Calculated properties

We ran PBEsol on CdMgLi2P2 [P-4m2, No. 115] and found that its bulk modulus is 58 GPa.
When B2 cobalt monosilicide is calculated with SevenNet-l3i5 (machine-learned potential), the volume is 11 Å³ per atom.
We ran HSE06 on AgNa2PS4 [I-4, No. 82] and found that its calculated smallest direct gap is 2.983 eV.
When AlPtZr [P-62m, No. 189] is calculated with LDA, the calculated band gap is 0.0 eV.
We ran LDA on Ta2MoS4Te2 [P3m1] and found that its density of states within about 0.2 eV of the Fermi level is 0.717 states/eV per atom.
We ran SCAN on Mn8ReW3 [P3m1, No. 156] and found that its reflectance at 589 nm is 69.79 %, its refractive index at 589 nm is 2.972, its extinction coefficient at 589 nm is 4.856, its refractive index at 193 nm is 1.001 and its extinction coefficient at 193 nm is 2.870.
When Fe3RuTi4 [I4/mmm, No. 139] ((001) biaxial strain, ε = -2.25%) is calculated with LAK, the density of states within about 0.4 eV of the Fermi level is 0.218 states/eV per atom.
We ran r²SCAN on ZnCuRuMg [Pmmm, No. 47] and found that its density of states within about 0.2 eV of the Fermi level is 0.404 states/eV per atom and its mean Fermi velocity is 4.596 10⁵ m/s.
When ZnMn2SnO6 [R3] (spins alternating (0001) planes) is calculated with GW (G0W0 from r2SCAN), the calculated band gap is 2.0 eV.
When Sr2GeTe4 [P21/m] is calculated with PBEsol (remark: doubtful: the gap is so narrow that the bands may be crossed or inverted), the calculated band gap is 0.0 eV.
When CoPtZr2 [P21/m, No. 11] is calculated with r²SCAN, the energy of formation is -0.7 eV per atom.
We ran PET-OMat-S (machine-learned potential) on Pd6CoFe [P4/mmm, No. 123] ((001) biaxial strain, ε = -2.25%) and found that its energy relative to the unstrained cell is 8.384 meV/atom and its mean in-plane stress, positive in tension is -4.346 GPa.